PtCu2 (space group P-3m1), (10-10) surface, 9.2 Å film by r2SCAN+D3(BJ)-ATM+SOC → work function 5.0 eV
MgRh2Si (space group Cmcm), (001) surface, 14.0 Å film by DFT (PBEsol) → work function 4.2 eV
HfZrN (space group P3m1, no. 156), (11-20)-oriented surface, 14.5 Å film by BLYP → work function 2.8 eV
CaIrO3 (space group Pnma), (001) surface, 5.3 Å film by DFT-LDA → work function 4.6 eV
MnCu3Al4 (space group P4/mmm), (110) surface, 4.1 Å film by DFT (PBEsol) → work function 4.6 eV
TiTa (space group P4/mmm, no. 123), (110)-oriented surface, 8.2 Å film by HSE06 hybrid DFT → work function 3.5 eV
CoCuSn6 (space group R-3, no. 148), (10-10)-oriented surface, 5.3 Å film by DFT (PBEsol) → work function 4.5 eV
ScAgGa (space group P-62m, no. 189), (10-10)-oriented surface, 12.8 Å film by r2SCAN+D3(BJ) → work function 4.0 eV
NbPt2 (space group Immm), (110) surface, 6.8 Å film by HSE06 hybrid DFT → work function 4.8 eV
Sr4Au2N (space group I4/mmm, no. 139), (001)-oriented surface, 15.7 Å film by r2SCAN meta-GGA → work function 2.5 eV
rhodium sesquioxide(II), (010)-oriented surface, 5.2 Å film by r2SCAN meta-GGA → work function 5.5 eV
Sc3NiZn2 (space group Cmmm, no. 65), (010)-oriented surface, 13.7 Å film by N12 → work function 3.6 eV
La2ScAg (space group P4mm, no. 99), (110)-oriented surface, 15.1 Å film by HSE06 hybrid DFT → work function 2.9 eV
MoCo3Al2 (space group P4/mmm), (101) surface, 13.1 Å film by v2-sregTM → work function 4.2 eV
Sc6Zr2Ag, (10-10) film, about 15 Å thick (on the ordered crystal's own axes), with Hf for the outermost Sc by HSE06 hybrid DFT → work function 3.8 eV
ScSeS (space group P21, no. 4), (100)-oriented surface, 3.7 Å film by r2SCAN+D3(BJ)-ATM (remark: doubtful: the cell's symmetry or starting geometry may have kept it from a lower structure) → work function 4.6 eV
YTaAl (space group P4/nmm, no. 129), (100)-oriented surface, 10.1 Å film by r2SCAN meta-GGA → work function 3.5 eV
SrPdAuSi2 (space group I-4m2), (100) surface, 8.7 Å film by r2SCAN+rVV10 → work function 4.0 eV
CaHgSn, (10-10) film, about 8 Å thick by PBEsol+D3(BJ) → work function 4.2 eV
HfZrTaSe6 (space group R3), sheet, 2 layers by r2SCAN+D3(BJ) → work function 5.0 eV
MgPt2In (space group I4/mmm, no. 139), (100)-oriented surface, 8.3 Å film by r2SCAN meta-GGA → work function 4.2 eV
USiS (space group P4/nmm), (100) surface, 3.7 Å film by DFT-LDA → work function 4.7 eV
PuIn (space group P4/mmm, no. 123), (110)-oriented surface, 8.8 Å film by DFT-LDA → work function 4.0 eV
BaCo2N2 (space group I4/mcm, no. 140), (101)-oriented surface, 10.0 Å film by DFT (PBEsol) → work function 3.4 eV